Computed values

Within r2SCAN+rVV10, CrGeO5 in P4/n is found to have a computed bandgap energy of 1.09 eV.
Within r2SCAN meta-GGA, monoclinic Yb2PaN3 in C2/m is found to have a ΔHf of -1.80 eV atom⁻¹.